formula; space group; theory; result
La3Pd3Bi4; I-43d, cubic; r²SCAN+rVV10; "mean atoms-in-molecules (AIM) basin volume for La 22.8 Å^3; mean atoms-in-molecules (AIM) basin volume for Pd 22.3 Å^3; mean atoms-in-molecules (AIM) basin volume for Bi 31.8 Å^3"
Y3RhTe; P2_1/m, monoclinic; r²SCAN+rVV10; "mean atoms-in-molecules (AIM) basin volume for Y 19.6 Å^3; mean atoms-in-molecules (AIM) basin volume for Rh 39.3 Å^3; mean atoms-in-molecules (AIM) basin volume for Te 45.6 Å^3"
Ba12Au5In; Immm, orthorhombic; r2SCAN; "mean atoms-in-molecules (AIM) basin volume for Ba 38.1 Å^3; mean atoms-in-molecules (AIM) basin volume for Au 43.5 Å^3; mean atoms-in-molecules (AIM) basin volume for In 68.2 Å^3"
ScPdAgIn; F-43m; r2SCAN; "mean atoms-in-molecules (AIM) basin volume for Sc 11.1 Å^3; mean atoms-in-molecules (AIM) basin volume for Pd 22.1 Å^3; mean atoms-in-molecules (AIM) basin volume for Ag 20.5 Å^3; mean atoms-in-molecules (AIM) basin volume for In 19.2 Å^3"
ScMgHfFe; P4mm; r2SCAN; "mean atoms-in-molecules (AIM) basin volume for Sc 14.0 Å^3; mean atoms-in-molecules (AIM) basin volume for Mg 13.9 Å^3; mean atoms-in-molecules (AIM) basin volume for Hf 24.6 Å^3; mean atoms-in-molecules (AIM) basin volume for Fe 25.5 Å^3"
Ca3Cd2O5; C2/m; r2SCAN; "mean atoms-in-molecules (AIM) basin volume for Ca 11.3 Å^3; mean atoms-in-molecules (AIM) basin volume for Cd 14.8 Å^3; mean atoms-in-molecules (AIM) basin volume for O 14.2 Å^3"
Ti3Zn3N; Fd-3m, cubic; r2SCAN; "mean atoms-in-molecules (AIM) basin volume for Ti 10.8 Å^3; mean atoms-in-molecules (AIM) basin volume for Zn 16.1 Å^3; mean atoms-in-molecules (AIM) basin volume for N 11.9 Å^3"
Y2RhAuGa4; Amm2, orthorhombic; r2SCAN; "mean atoms-in-molecules (AIM) basin volume for Y 15.3 Å^3; mean atoms-in-molecules (AIM) basin volume for Rh 22.2 Å^3; mean atoms-in-molecules (AIM) basin volume for Au 24.6 Å^3; mean atoms-in-molecules (AIM) basin volume for Ga 17.7 Å^3"
CaSc2Zn6; P6/mmm; r2SCAN; "mean atoms-in-molecules (AIM) basin volume for Ca 13.2 Å^3; mean atoms-in-molecules (AIM) basin volume for Sc 12.4 Å^3; mean atoms-in-molecules (AIM) basin volume for Zn 20.9 Å^3"
BaSrAu2; P4/mmm, tetragonal; r2SCAN; "mean atoms-in-molecules (AIM) basin volume for Ba 27.2 Å^3; mean atoms-in-molecules (AIM) basin volume for Sr 19.6 Å^3; mean atoms-in-molecules (AIM) basin volume for Au 35.8 Å^3"
Hf2Pd2Al; P4/mbm; r2SCAN; "mean atoms-in-molecules (AIM) basin volume for Hf 14.1 Å^3; mean atoms-in-molecules (AIM) basin volume for Pd 22.7 Å^3; mean atoms-in-molecules (AIM) basin volume for Al 17.2 Å^3"
TlGa5I6; C2/m, monoclinic; r²SCAN+rVV10; "mean atoms-in-molecules (AIM) basin volume for Tl 32.1 Å^3; mean atoms-in-molecules (AIM) basin volume for Ga 24.6 Å^3; mean atoms-in-molecules (AIM) basin volume for I 45.3 Å^3"
caesium hydride; Cmcm, orthorhombic; r²SCAN+rVV10; "mean atoms-in-molecules (AIM) basin volume for Cs 37.9 Å^3; mean atoms-in-molecules (AIM) basin volume for H 18.5 Å^3"
TiCo5Ga4; P4/mmm, tetragonal; r2SCAN; "mean atoms-in-molecules (AIM) basin volume for Ti 9.0 Å^3; mean atoms-in-molecules (AIM) basin volume for Co 12.7 Å^3; mean atoms-in-molecules (AIM) basin volume for Ga 11.9 Å^3"
WCr2; Fd-3m; r2SCAN; "mean atoms-in-molecules (AIM) basin volume for W 16.9 Å^3; mean atoms-in-molecules (AIM) basin volume for Cr 10.9 Å^3"
EuGa2; Imma, orthorhombic; r2SCAN; "mean atoms-in-molecules (AIM) basin volume for Eu 20.8 Å^3; mean atoms-in-molecules (AIM) basin volume for Ga 22.4 Å^3"
TlYMo2O8; P-3m1, trigonal; r2SCAN; "mean atoms-in-molecules (AIM) basin volume for Tl 29.4 Å^3; mean atoms-in-molecules (AIM) basin volume for Y 12.7 Å^3; mean atoms-in-molecules (AIM) basin volume for Mo 11.5 Å^3; mean atoms-in-molecules (AIM) basin volume for O 19.4 Å^3"
Sc4As3P; Cmmm, orthorhombic; r2SCAN; "mean atoms-in-molecules (AIM) basin volume for Sc 10.9 Å^3; mean atoms-in-molecules (AIM) basin volume for As 29.5 Å^3; mean atoms-in-molecules (AIM) basin volume for P 28.4 Å^3"
C12H10I3N2Sb; P-1, triclinic; r²SCAN+rVV10; "mean atoms-in-molecules (AIM) basin volume for N 14.4 Å^3; mean atoms-in-molecules (AIM) basin volume for H 6.3 Å^3; mean atoms-in-molecules (AIM) basin volume for C 11.0 Å^3; mean atoms-in-molecules (AIM) basin volume for Sb 22.3 Å^3; mean atoms-in-molecules (AIM) basin volume for I 50.1 Å^3"
CsLiLaCl5; C2/c; r²SCAN+rVV10; "mean atoms-in-molecules (AIM) basin volume for Cs 39.3 Å^3; mean atoms-in-molecules (AIM) basin volume for Li 3.9 Å^3; mean atoms-in-molecules (AIM) basin volume for La 20.7 Å^3; mean atoms-in-molecules (AIM) basin volume for Cl 38.1 Å^3"
SnW(PO4)2; C2/m, monoclinic; r²SCAN+U; "mean atoms-in-molecules (AIM) basin volume for Sn 20.6 Å^3; mean atoms-in-molecules (AIM) basin volume for W 11.1 Å^3; mean atoms-in-molecules (AIM) basin volume for P 2.9 Å^3; mean atoms-in-molecules (AIM) basin volume for O 15.2 Å^3"
C11H8AuCl2N; Cc, monoclinic; r²SCAN+rVV10; "mean atoms-in-molecules (AIM) basin volume for N 11.4 Å^3; mean atoms-in-molecules (AIM) basin volume for H 6.1 Å^3; mean atoms-in-molecules (AIM) basin volume for Au 19.6 Å^3; mean atoms-in-molecules (AIM) basin volume for C 10.6 Å^3; mean atoms-in-molecules (AIM) basin volume for Cl 30.4 Å^3"
HoIrSi; Pnma, orthorhombic; r2SCAN; "mean atoms-in-molecules (AIM) basin volume for Ho 14.8 Å^3; mean atoms-in-molecules (AIM) basin volume for Ir 23.5 Å^3; mean atoms-in-molecules (AIM) basin volume for Si 14.5 Å^3"
Cs2SeBr2F4; I4/mmm, tetragonal; r²SCAN+rVV10; "mean atoms-in-molecules (AIM) basin volume for Cs 35.8 Å^3; mean atoms-in-molecules (AIM) basin volume for Se 11.4 Å^3; mean atoms-in-molecules (AIM) basin volume for Br 34.2 Å^3; mean atoms-in-molecules (AIM) basin volume for F 16.2 Å^3"